Simulation summary

trigonal TiAsCl (P3m1) by PBE+D3(BJ) => wavenumber of the lowest-lying optical phonon at the Brillouin zone centre (negative if imaginary) 141.1 cm-1
cubic titanium iridium germanide Ti4Ir7Ge6 (Im-3m) by PW91 (remark: doubtful: it includes the strain energy of another functional's geometry) => formation energy -0.57 eV per atom
γ-TiAl (P4/mmm) by PET-OMat-S (machine-learned potential) => elastic stiffness coefficient c44 115.2 GPa
orthorhombic PdAg5Sn2 intermetallic (Pmm2), +2% equibiaxial strain in (100) by PBE => theoretical band gap 0.00 eV